## OH adsorbed on bare anatase TiO2(001), coverage 0.78 per nm², intact
r²SCAN+rVV10 results
remark: the real surface's reconstruction is left out; the surface is metastable, as it has a lower form; a bond of the surface opens
surface distortion energy: 2.97 eV
molecular deformation energy on adsorption: 0.06 eV
adsorbate-slab interaction energy, excluding deformation energies: -5.46 eV
non-local van der Waals contribution to the adsorption energy: -0.06 eV
adsorption-induced change in zero-point energy: 0.12 eV
top harmonic vibrational wavenumber of the adsorbate: 2574 1/cm

## ZrCl4 on AlN(10-10) where each outermost Al holds one OH and each outermost N holds one H, 1.08 intact molecules per nm²
r²SCAN+rVV10 results
remark: the surface is metastable, as it has a lower form
surface distortion energy: 0.77 eV
molecular deformation energy on adsorption: 1.16 eV
adsorbate-slab interaction energy, excluding deformation energies: -4.32 eV
non-local van der Waals contribution to the adsorption energy: -0.51 eV
adsorption-induced change in zero-point energy: 0.02 eV
top harmonic vibrational wavenumber of the adsorbate: 377 1/cm

## CF4 adsorbed on amorphous HfO2 with 6.7 F per nm², 0.84 intact molecules per nm²
r²SCAN+rVV10 results
remark: one small patch, and a learned potential made the glass; the surface is metastable, as it has a lower form
surface distortion energy: 0.01 eV
molecular deformation energy on adsorption: 0.01 eV
adsorbate-slab interaction energy, excluding deformation energies: -0.49 eV
non-local van der Waals contribution to the adsorption energy: -0.27 eV
adsorption-induced change in zero-point energy: 0.02 eV
top harmonic vibrational wavenumber of the adsorbate: 1283 1/cm

## SiMe2(NMe2)2 adsorbed on bare β-Si3N4(0001), 0.67 intact molecules per nm²
r²SCAN+rVV10 results
remark: the surface is metastable, as it has a lower form; at best metastable, as a reacted form is lower in r2SCAN+rVV10
surface distortion energy: 0.92 eV
molecular deformation energy on adsorption: 1.96 eV
adsorbate-slab interaction energy, excluding deformation energies: -6.47 eV
non-local van der Waals contribution to the adsorption energy: -0.76 eV

## pyridine adsorbed on GaN(0001), with three F for every four top Ga atoms, coverage 0.95 per nm², intact
r²SCAN+rVV10 results
remark: the slab has an unscreened polarization field; a bond of the surface opens
surface distortion energy: 1.11 eV
molecular deformation energy on adsorption: 0.06 eV
adsorbate-slab interaction energy, excluding deformation energies: -3.31 eV
non-local van der Waals contribution to the adsorption energy: -0.36 eV

## CH4 adsorbed on Si(100)-(2×1), with one Br on each dimer atom, coverage 0.85 per nm², intact
r²SCAN+rVV10 results
surface distortion energy: 0.00 eV
molecular deformation energy on adsorption: 0.00 eV
adsorbate-slab interaction energy, excluding deformation energies: -0.13 eV
non-local van der Waals contribution to the adsorption energy: -0.08 eV
adsorption-induced change in zero-point energy: 0.02 eV
top harmonic vibrational wavenumber of the adsorbate: 3146 1/cm